{"compound": "clean (10-10) surface of AlN", "system": "surface N atom (bonded to 3 Al, and to Hf of the adsorbate; 0.1 Å above the adsorbate-free surface's top heavy atom) beside intact adsorbed Hf(NEtMe)4, 0.59 nm⁻² coverage", "method": "r²SCAN+rVV10", "remark": "partly dissociated, with a bond stretched by over 18%; at best metastable, as a reacted form is lower", "smallest bonded N–Al distance [angstrom]": 1.83, "largest bonded N–Al distance [angstrom]": 1.99, "N–Hf bond length to the adsorbate [angstrom]": 2.32}